DFT results

Formula	Space group	System	Functional	Remark	Near-Fermi-level density of states (DOS, window half-width ≈ 0.4 eV) [states/eV per atom]
Ag2ZnSnO4	P-3m1	Mg substituting for Ag, 25% Mg	PBEsol	doubtful: the average over energy may be far from the value at the Fermi level itself, and can even change the other way	0.451